Simulation summary

Q: What does r2SCAN+D3(BJ) give for SiSSe (Ima2, orthorhombic) (at 8 GPa)?
A: The lowest Γ-point phonon frequency excluding acoustic modes (imaginary reported as negative) is 124.1 cm⁻¹.

Q: What does PET-OMAD-S (machine-learned potential) give for Zn$_{2}$HgAsI$_{3}$ (Pm, monoclinic) (+2.4% biaxial strain in the (010) plane, other dimensions held)?
A: The lowest Γ-point phonon frequency excluding acoustic modes (imaginary reported as negative) is 23.52 cm⁻¹.

Task: estimate the PET-OMAD-S (machine-learned potential) result for MgAuZn$_{2}$Se$_{4}$ (I-42m, tetragonal).
Answer: lowest Γ-point phonon frequency excluding acoustic modes (imaginary reported as negative) 36.50 cm⁻¹

Q: What does HSE12s give for CaPtAl (P-62m, hexagonal)?
A: The lowest Γ-point phonon frequency excluding acoustic modes (imaginary reported as negative) is 72.07 cm⁻¹.